DFT results

## Ca3V2O8 (C2/m), palladium atom occupying a calcium lattice site (site 1 of 2), 1-in-12 replacement
r²SCAN+rVV10 results
M_tot per cell: 2 μ_B
largest local spin magnetic moment μ_spin: 1.366 μ_B

## AgFeI4 (I-4), selenium atom occupying an iodine lattice site, doped with 25% selenium
WC results
remark: not the ground state
M_tot per cell: 3.95 μ_B
largest local spin magnetic moment μ_spin: 3.019 μ_B

## Hg7STe6 (I-4m2), neutral mercury vacancy (site 1 of 4), 28 atoms/cell
DFT (PBEsol) results
remark: doubtful
M_tot per cell: 0.378 μ_B
largest local spin magnetic moment μ_spin: 0.049 μ_B

## MgCd3Te4 (Cm), gallium atom occupying a cadmium lattice site (site 2 of 3), 1-in-12 replacement
DFT (PBEsol) results
remark: doubtful: the moment doesn't fit the electron count, so bands are partly filled on this k-mesh
M_tot per cell: 0.630 μ_B
largest local spin magnetic moment μ_spin: 0.146 μ_B

## Sr2MgRhO6 (I4/m), neutral strontium vacancy, 30 atoms/cell
vdW-DF-C09 results
remark: not the ground state; doubtful: the smearing may have much effect on the result
M_tot per cell: 0.034 μ_B
largest local spin magnetic moment μ_spin: 0.006 μ_B

## CaLaAsSe (R3m), neutral calcium vacancy, 28 atoms/cell
PBEsol+SOC results
remark: doubtful: the moment doesn't fit the electron count, so bands are partly filled on this k-mesh
M_tot per cell: 1.775 μ_B
largest local spin magnetic moment μ_spin: 0.174 μ_B
largest orbital moment magnitude on any atom: 0.017 μ_B

## ScCoCuIn (F-43m), neutral indium on the copper site, 32 atoms/cell
r2SCAN meta-GGA results
remark: doubtful
M_tot per cell: 13.34 μ_B

## Hf2PtS6 (P-3m1), neutral hafnium vacancy, 36 atoms/cell
PBEsol+SOC results
remark: doubtful: the moment doesn't fit the electron count, so bands are partly filled on this k-mesh
M_tot per cell: 1.595 μ_B
largest local spin magnetic moment μ_spin: 0.190 μ_B
largest orbital moment magnitude on any atom: 0.002 μ_B